Simulation summary

PBE+D3 gives Ga5InPAs5 (space group P3m1) (remark: doubtful: it includes the strain energy of another functional's geometry) an energy of formation of -0.3 eV per atom.
PBEsol gives AgYSTe (space group R3m) a hole mass (harmonic mean over directions) of 0.234 m_e.
PBE predicts that CrScB2 (space group P6_3/mmc) has a largest spin moment on one atom of 0.000 μB.
WC gives SiTeH2 (space group P4/mmm) a calculated band gap of 0.0 eV.
r2SCAN gives Sn2HfPb3O9 (space group Cmmm) a volume of 14 Å³ per atom.
As measured, Al2SiO5 (P-1) has a band gap of 9.4 eV (kyanite, 300 K, normal-incidence specular reflectance). HSE06 predicts that kyanite (Al2SiO5) has a calculated smallest direct gap of 7.869 eV.
rVV10 gives NbPtSe4 (space group P2/m) an energy of formation of -0.4 eV per atom.
PBEsol gives CdNiCs6O2 (space group P-6m2) ((10-10)-plane biaxial strain: -1.5%, cell clamped out of plane) a net moment of 0.1 μB per atom.
PBE gives BaScSiH (space group P-6m2) a volume of 23 Å³ per atom.
PBE predicts that Sn2CuAu (space group Imm2) (+3% (100) biaxial strain) has a lattice constant a of 4.201 Å, a lattice constant b of 11.02 Å, a lattice constant c of 7.661 Å, a density of 9.329 g/cm³, a mean distance to the nearest neighbour of 2.740 Å and a shortest distance from Au to its first shell of neighbours of 2.753 Å.
PBEsol gives Mo (space group Fm-3m) a mean distance to the nearest neighbour of 2.802 Å, a lattice constant a of 3.963 Å and a mean distance from the Mo site to its 12 nearest neighbours of 2.802 Å.
PBE predicts that In2CuAgNi4 (space group Pm) has a volume of 14 Å³ per atom.